Crystal	Symmetry	Case	Functional	Remark	Result
Cu₃Sn	P6₃/mmc, hexagonal	-	r²SCAN+rVV10	-	density of states within about 0.4 eV of the Fermi energy 0.247 states/eV per atom
Y₂Pt₃AuGa₄	P4̄m2, tetragonal	neutral Pt vacancy (5-fold site), 30-atom cell, from the pure elements	PBEsol	-	defect formation enthalpy ΔH_f 2.12 eV
BiF₂Cl	-	slab cut parallel to the (001) plane, about 14 Å thick (on the ordered crystal's own axes)	HSE06	-	calculated band gap E_g 4.51 eV
PtPd₃In₄	R3̄m, rhombohedral	neutral interstitial H atom, 32-atom cell, from the pure elements	r²SCAN+SOC	doubtful: it includes the strain energy of another functional's geometry	defect formation enthalpy ΔH_f 0.78 eV
Co₂CuSi₂	P4/mbm, tetragonal	Ga replacing Si, 1 in 12	r2SCAN	-	density of states within about 0.4 eV of the Fermi energy 0.337 states/eV per atom
D019 Ti₃In	-	-	BEEF-vdW	-	density of states within about 0.4 eV of the Fermi energy 1.322 states/eV per atom
SrO₂(100) slab	Cmcm, orthorhombic	12.9 Å film	HSE06	-	EA 1.11 eV
Y₄Ru₃Rh	P4/mmm, tetragonal	-	r2SCAN	-	lattice parameter a 4.802 angstrom; c 6.795 angstrom
WO₂F₂	Cc, monoclinic	-	rSCAN	-	calculated band gap E_g 2.55 eV
MgAg₂Cu(110) slab	Fm3̄m, cubic	8.9 Å film	HSE12s	doubtful: the k-mesh, or the interpolation on it, may be too coarse	vacuum work function 4.01 eV
IrNi₃B₂	-	slab cut parallel to the (100) plane, about 11 Å thick ({111} on the underlying cubic axes), with Rh for the outermost Ir	HSE06	-	density of states within about 0.2 eV of the Fermi energy 0.325 states/eV per atom
CaCoSi(100) slab	P4/nmm, tetragonal	5.8 Å film	PBEsol	-	vacuum work function 2.90 eV
ordered Sn₀.₂₅Ge₀.₆₈₇₅Si₀.₀₆₂₅	P3m1, trigonal	neutral Sn vacancy (site 2 of 4), 48-atom cell, from the pure elements	HSE06	doubtful: it includes the strain energy of another functional's geometry	defect formation enthalpy ΔH_f 0.02 eV
AuInSb	F4̄3m, cubic	neutral Sb vacancy, 48-atom cell, from the pure elements	r²SCAN+D3(BJ)-ATM+SOC	doubtful	defect formation enthalpy ΔH_f -0.49 eV
VRh₃Ga₂	P4/mmm, tetragonal	-	PBEsol	-	c33 300.5 GPa; c44 120.5 GPa; VRH Poisson's ratio 0.311; polycrystalline longitudinal sound velocity 5.905 km s⁻¹; polycrystalline transverse sound velocity 3.092 km s⁻¹; Debye characteristic temperature from elastic data 434.2 K
In₂SnTeO₈	Cmmm, orthorhombic	-	MACE-MPA-0 (machine-learned potential)	-	compression modulus 149 GPa
Mg2RuPt9	P4/mmm	neutral B interstitial, 24-atom cell, from the pure elements	r2SCAN	doubtful	defect formation enthalpy ΔH_f 0.11 eV
CsHfTe₂	R3m, rhombohedral	-	HISS	-	calculated band gap E_g 0.00 eV
Ba₃IrC₃N₃	P6₃/m, hexagonal	-	PET-MAD-S 1.6 (machine-learned potential)	-	E_f -0.83 eV per atom
Ni₆SiS₂	I4mm, tetragonal	-	PBEsol+DMFT	-	long-time d-shell moment in the paramagnet (maximum over sites) 0.271 μB; max. instantaneous d moment 1.039 μB; mass enhancement m*/m 1.544
Ca₅In	P4/mmm, tetragonal	Mg replacing In, 1 in 4	r2SCAN	doubtful: the k-mesh, or the interpolation on it, may be too coarse	lattice parameter a 3.876 angstrom; c 15.26 angstrom
Pb₂Sn₂S₃Se	R3̄m, rhombohedral	-	PBEsol	-	compression modulus 59 GPa
Mg4SeO3	Pm-3m	-	vdW-DF2	-	compression modulus 100 GPa
AuIn₂(311) slab	Fm3̄m, cubic	9.9 Å film	LDA	doubtful: it includes the strain energy of another functional's geometry	specific surface energy 0.99 J m⁻²